First-principles data

r2SCAN+rVV10 shifted to the HSE06 gap predicts that Rb2Mn2C12O12·2H2O (P2_1/c) has a lowest photon energy with direct absorption coefficient α_dir ≥ 10 μm⁻¹ of 3.46 eV.

r2SCAN+rVV10 shifted to the HSE06 gap gives C28H12F4N4O2S2 (P-1) a lowest photon energy with direct absorption coefficient α_dir ≥ 10 μm⁻¹ of 1.09 eV and a direct absorption coefficient at 589 nm of 17 per μm.

r2SCAN+rVV10 shifted to the HSE06 gap gives S (P3121) a lowest photon energy with direct absorption coefficient α_dir ≥ 10 μm⁻¹ of 3.42 eV.

r2SCAN+U shifted to the HSE06 gap gives tetragonal lithium manganese(III) oxide a lowest photon energy with direct absorption coefficient α_dir ≥ 10 μm⁻¹ of 3.87 eV.